{"compound": "rock-salt MgO", "system": "N–N defect pair (N_O–N_O), charge -1, spin 1/2, about D2h symmetry, nucleus: N with 6 Mg at 2.09 to 2.12 Å, part of the defect and with the most spin, mean of 2 alike", "method": "hybrid DFT (HSE06)", "isotropic part of the nitrogen-14 hyperfine tensor [MHz]": 16.3, "¹⁴N anisotropic hyperfine constant b (A∥ = a + 2b) [MHz]": 21.5, "e²Qq/h (¹⁴N) [MHz]": 3.87, "ηQ": 0.04, "spin-up minus spin-down electron count in the atom's Voronoi cell [electrons]": 0.447, "spin-up minus spin-down s occupation in the atom's PAW sphere [electrons]": 0.012}